Simulation summary

| Formula | Symmetry | Method | Volume [Å^3/atom] |
|---|---|---|---|
| ThV2H2 | P6/mmm | GGA-PBEsol | 12 |